Computed values

orthorhombic Ba2Pt8Ge (Amm2, orthorhombic) by r2SCAN => unscreened plasma energy of free electrons 3.03 eV, least unscreened plasma energy over polarisations 2.69 eV, plasmonic quality −ε1/ε2 at 633 nm 0.16, sunlight absorbed by an opaque piece 40 %, daylight through a 10 nm film 22 %, width of hyperbolic range 0.00 eV
cubic LiRa4Sb3O12 (Im-3m, cubic) by r2SCAN => energy above hull 0.0 meV/atom, cohesive energy 4.75 eV/atom, density 8.31 g/cm³, formation energy with spin-orbit coupling -2.283 eV/atom
tetragonal Pd7InBi2Te2 (I4/mmm, tetragonal) by r2SCAN => mean Bader charge (Pd) -0.27 e, mean Bader charge (In) 0.83 e, mean Bader charge (Bi) 0.48 e, mean Bader charge (Te) 0.05 e
rhombohedral La4Ir3 (R-3m, rhombohedral) by r2SCAN => nearest neighbours (La–Ir) 3.03 Å